r2SCAN+rVV10 run on CsNaLiSb (space group No. 11) finished: bulk modulus B0 = 14 GPa
r2SCAN run on Mn₃AlB₄ (space group No. 47) finished: bulk modulus B0 = 152 GPa
r2SCAN run on Ca5Au2Tl4 (space group Pbam) finished: bulk modulus B0 = 42 GPa
r2SCAN run on La₄Ti₃O₁₂ (space group No. 147) finished: bulk modulus B0 = 149 GPa